DFT results

Calculations on tetragonal Ba2CaLaSb2 [No. 115] with r2SCAN+SOC yield an enthalpy of formation of -0.99 eV atom⁻¹.
Calculations on monoclinic Au6Sb3TeSe2 [No. 8] with N12 (remark: doubtful: it includes the strain energy of another functional's geometry) yield an enthalpy of formation of 0.05 eV atom⁻¹.
With DFT-HSE06, we obtain for rhombohedral Ge4Si [No. 160] an enthalpy of formation of 0.01 eV atom⁻¹.
With DFT-HSE06, we obtain for hexagonal YScB4 [No. 191] an enthalpy of formation of -0.76 eV atom⁻¹.
With MACE-MPA-0 (machine-learned potential), we obtain for orthorhombic Zr4RhCu [No. 65] an enthalpy of formation of -0.36 eV atom⁻¹.
Calculations on monoclinic Zr4Co4ZnAg [No. 12] with DFT-r2SCAN yield an enthalpy of formation of -0.18 eV atom⁻¹.
Calculations on hexagonal HfTiNS [No. 186] with MACE-MPA-0 (machine-learned potential) yield an enthalpy of formation of -1.57 eV atom⁻¹.
With AM05, we obtain for orthorhombic Hf6Nb2MoIn3 [No. 65] (remark: doubtful: it includes the strain energy of another functional's geometry) an enthalpy of formation of -0.19 eV atom⁻¹.
Calculations on orthorhombic HfSi2C3 [No. 25] with DFT-r2SCAN yield an enthalpy of formation of -0.18 eV atom⁻¹.
With MACE-MPA-0+D3(BJ) (machine-learned potential), we obtain for Mg2ZnCd3O6 [P1] an enthalpy of formation of -1.77 eV atom⁻¹.
With BEEF-vdW, we obtain for YSc5AlN7 [R3m] (remark: doubtful: it includes the strain energy of another functional's geometry) an enthalpy of formation of -1.70 eV atom⁻¹.
Calculations on trigonal RbAu3S2 [No. 164] with mBEEF yield an enthalpy of formation of -0.61 eV atom⁻¹.